Task: estimate the r²SCAN-L result for Bi substituting for Ru in BaSrRu2O6 in I-42m (1 in 6) (remark: doubtful: it includes the strain energy of another functional's geometry).
Answer: substitution energy 0.49 eV